First-principles data

AM05 run on Ni4PtPdB2 (Amm2, orthorhombic) (remark: doubtful: it includes the strain energy of another functional's geometry) finished: E_mix (ref. PtNi2B and PdNi2B, both Cmcm) = -0.955 meV/atom
BEEF-vdW run on InPt6Cr (P4/mmm, tetragonal), Nb dopant on a Cr site (Nb_Cr), substitution level 1/4 finished: density of states within about 0.4 eV of the Fermi energy = 0.826 states/eV per atom, spin polarization near the Fermi level = 35.86 %, net spin magnetization integrated over the cell = 8.527 Bohr magnetons, maximum site-projected spin moment = 2.855 Bohr magnetons